Calculated properties

formula  space group  method  result
SrCu$_{3}$O$_{4}$  Pm-3n  optB88-vdW  mean density of states in a window of roughly ±0.4 eV centred on E$_{F}$ 0.424 states/eV per atom
Ba2LiAgCu2As4  P-4m2  HSE03  mean density of states in a window of roughly ±0.4 eV centred on E$_{F}$ 0.308 states/eV per atom; E$_{mix}$ (ref. BaAgCuAs$_{2}$ and BaLiCuAs$_{2}$, both P4/nmm) -12.96 meV/atom